formula  space group  system  measured  theory  result
Zn7P10  Fdd2  -  -  r2SCAN meta-GGA  average on-site force constant of Zn 89 N/m; average on-site force constant of P 195 N/m
orthorhombic LaMg2N4Ta  Pmn2_1  at a temperature of 600 K  -  r2SCAN meta-GGA  upper cut-off frequency enclosing 50% of the integrated spectral thermal conductivity κ(ω) for 100 nm grains 65 1/cm; upper cut-off frequency enclosing 90% of the integrated spectral thermal conductivity κ(ω) for 100 nm grains 262 1/cm
monoclinic BaMn2O14Si4Sr2  C2  -  refractive index = 1.814 (taikanite, at 589 nm, greatest principal value)  r²SCAN+U and HSE06  electronic contribution to the dielectric constant 3.17; ε_ion 5.80; refractive index 1.78; birefringence δ 0.091; normal-incidence reflectance below the band gap 0.079; electronic polarisability 29.5 Å³ per formula unit
triclinic AsCaO3  P-1  electrons in the conduction band  -  HSE06+SOC  Seebeck coefficient at room temperature and a carrier concentration of 1e+18 cm⁻³ -630 μV/K; Seebeck coefficient at room temperature and a carrier concentration of 1e+19 cm⁻³ -432 μV/K; Seebeck coefficient at room temperature and a carrier concentration of 1e+20 cm⁻³ -238 μV/K; Seebeck coefficient at room temperature and a carrier concentration of 1e+21 cm⁻³ -79 μV/K
orthorhombic B2Cs2LiNdO6  Pbcm  -  -  r2SCAN meta-GGA  frequency of the strongest IR mode 1255 1/cm; I_IR of the strongest band 1215 km/mol; total IR intensity 7000 km/mol; frequency of the highest polar LO mode 1358 1/cm
hexagonal ErInNi  P-62m  -  -  r2SCAN meta-GGA  (1/ρ)(dρ/dT) at room temperature 0.35 % per K; resistivity ρ at T = 77 K 8.6 uOhm cm; resistivity of a 8 nm nanowire along the most favorable of the three axes at room temperature 29 uOhm cm; current-weighted MFP at room temperature 4.0 nm; Drude scattering time τ at room temperature 7.5 fs; Wiedemann–Franz electronic thermal conductivity at room temperature 17 W m⁻¹ K⁻¹
orthorhombic Cl5PrRb2  Pnma  -  -  r²SCAN+rVV10  c_v at 298 K 0.393 J/g·K
cubic Ba2O6TiZr  Fm-3m  electrons in the conduction band  -  HSE06+SOC  Seebeck coefficient at 600 K and a carrier concentration of 1e+18 cm⁻³ -698 μV/K; Seebeck coefficient at 600 K and a carrier concentration of 1e+19 cm⁻³ -500 μV/K; Seebeck coefficient at 600 K and a carrier concentration of 1e+20 cm⁻³ -305 μV/K; Seebeck coefficient at 600 K and a carrier concentration of 1e+21 cm⁻³ -132 μV/K